At the GFN1-xTB (tight binding) level, W3MoSe8 in P-6m2 (remark: doubtful: it relaxed to a cell whose proportions differ from the given one's by over 8%) shows a m$_{e}$* of 0.92 m_e.
At the r²SCAN level, orthorhombic BrF$_{3}$ in Cmc2$_{1}$ (+3% strain applied along the [001] axis) shows a m$_{e}$* of 1.66 m_e.